Computed values

compound  system  theory  remark  ²⁹Si isotropic hyperfine coupling constant [MHz]  anisotropic ²⁹Si hyperfine constant b (A∥ = a + 2b) [MHz]
Si  S_Si–C_Si pair, charge +1, spin 1/2, about C3v symmetry, nucleus: Si with 4 Si at 2.35 to 2.36 Å, 5.53 Å from the atom with the most spin, mean of 3 alike  r2SCAN on HSE06 geometries  sensitive to the k-mesh; rough, as it's sensitive to the k-mesh; the isotropic part lacks core polarization  -8.71  -1.87
4H-SiC  point defect F_C, 4H polytype, charge 0, spin 1/2, on the quasi-cubic site of C, about Cs symmetry, nucleus: Si with 3 C at 1.83 to 1.85 Å, with the most spin  PBEsol on HSE06 geometries  the isotropic part lacks core polarization  -80.2  -45.9